Crystal	System	Theory	Remark	Shortest N-Zn bond length between adsorbate and surface [Å]	min. d(H···F), H-bond with the adsorbed molecule's N-H as the donor [Å]	Largest Δr(Si–N) upon adsorption [Å]	Largest Δr(C–N) upon adsorption [Å]	Largest Δr(N–H) upon adsorption [Å]
SiH2(NHtBu)2 adsorbed on fluorinated wurtzite ZnO(10-10), with 11.9 F per nm²	0.50 intact molecules per nm²	r2SCAN+rVV10	the surface is metastable, as it has a lower form; a bond of the surface opens	2.00	1.87	0.089	0.060	0.018